cubic PuV2O7 (plutonium vanadium oxide) in Pa-3 | r2SCAN | modulus of rigidity: 21 GPa | Young's modulus E: 58 GPa
orthorhombic Ti2BN in Cmcm | r2SCAN | modulus of rigidity: 188 GPa | Young's modulus E: 450 GPa
Ba2SrLa5Ir2Ga10 in R-3m | r2SCAN+rVV10 | modulus of rigidity: 17 GPa | Young's modulus E: 45 GPa
monoclinic GeSi4H2Br in C2/m | r2SCAN+rVV10 | modulus of rigidity: 15.7 GPa | Young's modulus E: 38.9 GPa